Calculated properties

SevenNet-l3i5 (machine-learned potential) run on Ba2LiAuO4 (space group P4/mmm) (remark: without LO-TO splitting) finished: ω_max(Γ) = 510 cm⁻¹
N12 run on Rb2LiAsF6 (space group Fm-3m) finished: lowest optical phonon frequency at Γ (imaginary shown as negative) = -125.9 cm⁻¹, relative permittivity εr (electronic contribution, averaged over directions) = 2.427, directionally averaged long-wavelength refractive index = 1.558, Δn (ne − no) = 0.000
HSE run on Na2InGaS4 (space group I-42m) finished: volumetric mass density = 2.989 g/cm3, mean nearest-neighbour distance = 2.428 Å, cell length a = 5.491 Å, unit-cell parameter c = 13.22 Å, ⟨d⟩ from the S site to its 4 NNs = 2.559 Å
HSE run on MgCd6Se6Te (space group R3m) finished: calculated band gap = 1.4 eV